Computed values

According to r²SCAN+rVV10, a zero-bias MIM junction of FE HfO$_2$(111) (Pca2_1) with Ru(0001) on both sides (6 cation planes thick, hcp Ru strained to fit the film, abrupt single-domain model, polarization counted from cubic fluorite, with 1/2 O removed for each outermost cation at its top interface, polarized toward the top interface, at the interface that the polarization points toward) (remark: not checked against measurements) has an out-of-plane separation Δz between the film's outermost cations and the electrode's terminating plane of 2.46 Å, a buckling Δz of the first electrode plane of 0.15 Å, a σ$_{Bader}$ (electrode half next to the interface) of -3.98 e/nm², a mean QTAIM charge of the outermost O atoms in the film of -1.27 e and a z(outermost O) − z(outermost cations) in the film (z pointing outward) of 0.39 Å.

At the r²SCAN level, Sc diffusing by the vacancy mechanism in ruthenium monosilicide (RuSi) (Pm-3m, No. 221) (on Ru's site, paired with a vacancy of Ru) shows a Bader charge of Sc in the lowest-energy configuration of 1.42 e, a local magnetic moment on Sc in the most stable configuration of 0 μB, a defect-induced volume change upon relaxation, lowest-energy state of 3.0 Å³, a nearest scandium-silicon separation in the lowest-energy state of 2.63 Å and a nearest scandium-ruthenium separation in the lowest-energy state of 2.85 Å.

According to r²SCAN, a Ge atom occupying a P lattice site (GeP) in molybdenum phosphide (MoP) (P-6m2, No. 187) (rich limits set by the pure elements or spontaneous vacancies, ignoring other compounds) (remark: not checked against measurements) has a solution energy of Ge under Mo-rich conditions, relative to bulk Ge of -0.07 eV and a solution energy of Ge under P-rich conditions, relative to bulk Ge of 1.34 eV.

According to r²SCAN, a Mo atom (bonded to 1 O at 2.15 Å and 10 Mo at 2.56 to 3.19 Å; 2.2 Å from the defect's centre; in the electrode's outer plane) at an O vacancy (1.7 Å into the monoclinic HfO2(010) from the electrode's outer plane) in a stack of metal-insulator-metal stack (monoclinic HfO$_2$(010), Mo(110) electrodes, O excess of 5.6 atoms/nm²) (remark: one small model of the interface) has a net atomic charge of Mo from Bader analysis of the ground state of 0.12 e.

According to r²SCAN+rVV10, a free-standing (001) slab of polar orthorhombic (Pca21) ZrO$_2$ with 8 cation layers (polar axis c, 1×2 cell, with 1 × (O²⁻ added on the positive face and O²⁻ taken off on the negative face) per 53 Å² cell) (remark: not checked against measurements) has a surface stress f along the 5.06 Å cell axis (f > 0 for tension) of 0.23 N/m, a τ$_⊥$ (surface stress normal to the 5.06 Å cell edge, tension positive) of 1.75 N/m and a magnitude of the shear component of the surface stress along the 5.06 Å axis of 0.51 N/m.

According to r²SCAN, C_Si + H near the 4H-SiC/SiO$_2$ interface (polar faces) (1.4 Å into the 4H-SiC from interface 2, the C face, (000-1), of 4H-SiC against SiO2) (remark: one site in one model; shallow levels aren't counted) has a stable charge state at the VBM of 4H-SiC of 1 e and a stable defect charge in the n-type limit (E$_F$ = E$_{CBM}$) of 4H-SiC of -1 e.

According to r²SCAN+rVV10, oxygen-deficient HfO$_2$ in the antipolar Pbca phase, with 3.12% of oxygen sites empty and no charge compensation (clamped to the polar phase's (111) plane at +2% biaxial strain, in its own lowest orientation, Hf32O62 cell) has a CN_eff(Hf) of 6.6, a mean bond length around Hf of 2.144 Å, a CN_eff(O) of 3.4 and a mean bond length around O of 2.144 Å.

According to RPBE, diffusion of the pair of substitutional S and a vacancy on Ru sites along the coincidence interface of RuAl(110) with Ta-terminated WC-type TaN(0001) (matched at 6:10 surface cells, rotated by 24.7°, TaN strained by 1.6% and -0.5%) (remark: the same calculation in r2SCAN missed its lab check; an idealized interface) has an energy barrier to migration along [001] of 3.55 eV and an energy barrier to migration along [1-10] of 3.55 eV.

According to r²SCAN, a C atom occupying an Al lattice site (CAl) in aluminum nitride (AlN) (charge 0, Cs symmetry, local vibrational mode: the 3rd highest of 3, mostly of atoms other than the defect's C, in a phonon gap) (remark: its lab check passed, but had no case like this) has a harmonic vibrational frequency of 600 cm-1.

According to r²SCAN+rVV10, a t-phase (P42/nmc) ZrO$_2$(100) capacitor with shorted top and bottom Ru(0001) electrodes (8 cation planes thick, clamped to the polar phase's lattice, pseudocubic indices, fourfold axis in the plane along the polar phase's long axis, hcp Ru strained to fit the film, abrupt single-domain model, at the narrower of its two interfaces) (remark: not checked against measurements; the electrode is strained by up to 5.5%; the film's middle turned polar; the film reconstructed here) has an out-of-plane separation Δz between the film's outermost cations and the electrode's terminating plane of 2.81 Å, a buckling Δz of the first electrode plane of 0.16 Å, a σ$_{Bader}$ (electrode half next to the interface) of 0.16 e/nm², a mean QTAIM charge of the outermost O atoms in the film of -1.19 e and a z(outermost O) − z(outermost cations) in the film (z pointing outward) of 1.16 Å.

At the rev-vdW-DF2 level, Re2/MoS$_2$ monolayer, freestanding, with 1 in 16 top S atoms vacant (lowest form found, unreacted with the surface) (remark: the same calculation in r2SCAN+rVV10 missed its lab check; each separated part has a vacancy of its own; rests on an intact structure that is metastable against reacting with the surface; the flat form isn't level) shows an energy gain per atom on clustering of isolated adatoms (positive if clustering is favourable) of 0.22 eV and an energy cost of splitting off one atom as an isolated adatom of 0.43 eV.

At the HISS level, extra O atom at an interstitial site near the amorphous HfO$_2$/amorphous Al$_2$O$_3$ interface (1.7 Å into the amorphous Al2O3 from interface 1, bonded to 2 Al + 1 Hf at charge +2, bonded to 3 Al at charge -2, Fermi level at the VBM of amorphous HfO2, against O2 molecules) (remark: one site in one model; the defect moves or rebonds away from this site; its depth differs with its charge; not checked against measurements) shows an E$_{form}$(q = +1) of -0.83 eV.

At the G0W0@ωB97X-D3(BJ)//ωB97X-D3(BJ) level, gaseous InCl2(OH) (name: dichloro(hydroxo)indium) shows a binding energy of the occupied level numbered 1 from the HOMO, degenerate sets counted once of 11.8 eV.

At the HSE06 on r²SCAN geometries level, Fd-3m diamond containing 1.4×10²¹ cm⁻³ of substitutional Al (0.781% of all C sites) (periodic array of neutral dopants, at the undoped r2SCAN lattice, no spin-orbit coupling) (remark: not checked against measurements) shows a computed bandgap of the undoped material of 5.295 eV.

At the HSE level, a N atom occupying an O lattice site (NO) in rutile tin dioxide (P4$_2$/mnm, No. 136) (net spin 1 μB at charge +4 and 2 μB at charge +3, in a metastable form at charge +4) (remark: it has rearranged away from the named sites; the same atoms are lower as another defect; one charge is never the lowest (negative U); an unsure charge correction; from an extrapolated curve; such values missed their lab check) shows a Franck–Condon relaxation energy in charge state +4 after a vertical transition from charge state +3 of 2.40 eV and a Franck–Condon relaxation energy in charge state +3 after a vertical transition from charge state +4 of 3.83 eV.

According to r²SCAN on HSE06 geometries, the C–C complex (CO–CO) in o-hafnium oxide (Pca2$_1$, No. 29) (charge +1, spin 1/2, on the O site with 4 Hf at a mean 2.18 Å and the O site with 4 Hf at a mean 2.18 Å, about C1 symmetry, nucleus: Hf with 6 O at 2.02 to 2.26 Å and 1 C at 2.43 Å, 2.43 Å from the atom with the most spin) (remark: the electron may be partly the host's own) has an integrated spin magnetization in the atom's Voronoi volume of 0.007 electrons.

According to PBEsol on rescaled r²SCAN geometries, the Al_W-O_i pair in tungsten (W) (Im-3m, No. 229) (108-site supercell) (remark: not checked against measurements; the interaction reaches far, so further shells and periodic images may matter) has a maximum binding energy among the configurations examined (attraction positive) of 1.308 eV.

According to r²SCAN, an O atom (bonded to 3 In and 1 Ga; 3.58 Å from the defect) at an O vacancy (charge +2; the missing O was bonded to 2 In and 2 Ga; nearest metals In at 1.8 Å, Ga at 2.1 Å, In at 2.2 Å, Ga at 2.6 Å and Ga at 3.4 Å) in amorphous InGaO_x (In/Ga = 2/1) (remark: not checked against measurements; a learned potential made the glass; includes a lasting rearrangement of the glass; without the cell's charged background, about 0.2 eV higher per unit of positive charge; with the core hole its sign may differ) has a ΔE$_B$(O 1s, initial state) with respect to the pristine-film O average of -0.33 eV and an initial-state O 1s core-level binding energy shift relative to the same atom in the defect-free structure of -0.48 eV.

According to r²SCAN, Si on Hf's site next to a vacancy of O in HfSiO4 (I41/amd) (charge -2) (remark: such values missed their lab check, which had only other elements; the frozen core may make Hf's shifts 10 to 20% too large) has an initial-state ΔBE(Hf 4f) vs. defect-free crystal (single atom at r = 2.9 Å from defect center) of -0.90 eV and an initial-state ΔBE(Hf 4f) vs. defect-free crystal (single atom at r = 3.7 Å from defect center) of -0.97 eV.

At the optB86b-vdW on r²SCAN geometries level, Be on Al's site in Mo3Al (Pm-3n) (rich limits set by the pure elements or spontaneous vacancies, ignoring other compounds) (remark: not checked against measurements) shows a solution energy of Be under Mo-rich conditions, relative to bulk Be of -0.07 eV and a solution energy of Be under Al-rich conditions, relative to bulk Be of 0.84 eV.

At the r²SCAN level, a Zn atom (bonded to 4 O; 3.32 Å from the defect) at interstitial H (charge -1; as H on metal; nearest metals Zn at 1.8 Å, In at 1.8 Å, In at 2.7 Å, Zn at 3.3 Å and Zn at 3.3 Å) in amorphous mixed oxide of indium, gallium and zinc in the atomic proportions 3:2:1 (remark: not checked against measurements; a learned potential made the glass; usually not the lowest form at this charge; without the cell's charged background, about 0.2 eV higher per unit of positive charge; with the core hole its sign may differ) shows a ΔE$_B$(Zn 1s, initial state) with respect to the pristine-film Zn average of -0.15 eV and an initial-state Zn 1s core-level binding energy shift relative to the same atom in the defect-free structure of -0.21 eV.

At the r²SCAN with a full core hole level, an O atom (of a hydroxyl; neighbours Zn at 2.06 Å (which has 4 O), In at 2.08 Å (5 O), Zn at 2.14 Å (5 O); H at 1.037 Å; 1.04 Å from the defect) at interstitial H (charge +1; as a hydroxyl; nearest metals In at 2.4 Å, Zn at 2.4 Å, Zn at 2.5 Å, Zn at 2.6 Å and Zn at 2.7 Å) in amorphous mixed oxide of indium, gallium and zinc in the atomic proportions 2:1:3 (1 eV broadening, energy scale calibrated to ZnO's measured peak) (remark: such values missed their lab check; a learned potential made the glass) shows an O K-edge absorption onset at a cross section of 0.25 Mb of 532.82 eV, an O K-edge absorption centroid position in the 528–548 eV window of 539.48 eV, a X-ray absorption peak energy E$_p$ (O K edge, 1st of 2 peaks) of 537.9 eV and an E$_{peak}$ (O K-edge XAS, 2nd of 2 peaks) of 540.4 eV.

At the ωB97M-V/SMD//B3LYP-D4 level, the aqueous oxidation of the Ge-Si bond of Ge(GeH3)(SiH3)(OH)-SiH3 (a cluster model of SiGe) by peracetic acid (3 further explicit waters, etchant at 1 mol/L, multistep oxidation) (remark: this method missed its lab check; the change with temperature is unreliable; the vibrations don't confirm a saddle; ωB97M-V's barriers for Ge and SiGe are far above those from measured etch rates) shows a Δ‡G at 80 °C (greatest increase from the reactants or any preceding local minimum) of 85.6 kJ/mol and a log10 of the per-bond transition state theory rate in s⁻¹ at 80 °C in 1 M etchant of 0.2.

According to HSE, the vacancy–Ge complex (VO–GeAl) in alpha-alumina (net spin 0 μB at charge +3 and 1 μB at charge +2, in a metastable form at charge +3) (remark: one charge is never the lowest (negative U); the pair isn't bound at some charges; such values missed their lab check) has a luminescence band width at 0 K for capture of an electron by the defect with charge +3 of 0.71 eV.